HSE06 predicts that the (10-10) surface of wurtzite InSb (thickness t = 15.9 Å) has an electron affinity (EA) of 3.91 eV. In the lab, InSb (F-43m) shows an electron affinity of 4.59 eV (300 K). PBEsol gives a sheet of Zr4S4TeSe3 an electron affinity (EA) of 5.14 eV. PBE+D3(BJ) gives a sheet of W2SSe3 (C2/m) (2 layers) an electron affinity (EA) of 3.92 eV. HSE06@PBE gives a 2D form of BiSbS3 (R3m, #160) (1-layer) (remark: doubtful) an electron affinity (EA) of 4.96 eV. HSE06@PBE gives a sheet of WMoO6 (Pm) (1 layer) (remark: doubtful) an electron affinity (EA) of 7.18 eV. LDA predicts that a 2D form of SnPtS4 (P2/m, #10) (2 monolayers) has an electron affinity (EA) of 5.14 eV. LDA gives the (010) surface of GaAl2P3 (Imm2, #44) (thickness t = 17.5 Å) an electron affinity (EA) of 4.65 eV. HSE06@PBE predicts that the (11-20) surface of ilmenite LiNbO3 (thickness t = 7.8 Å) has an electron affinity (EA) of 2.48 eV. Experimentally, LiNbO3 (R3c) has an electron affinity of 1.5 eV. LAK gives the (11-20) surface of InAlN2 (R3m, #160) (thickness t = 9.9 Å) an electron affinity (EA) of 4.01 eV. PBE+D3 predicts that the (11-20) surface of CdZn2Te3 (P3m1) (6.5 Å film) has an electron affinity (EA) of 3.62 eV. LDA predicts that a sheet of HfZrSe4 (C2/m) (4 layers) has an electron affinity (EA) of 5.52 eV. HSE06@PBE predicts that a 2D form of In2SeS (R3m, #160) (3 monolayers) (remark: doubtful) has an electron affinity (EA) of 4.28 eV.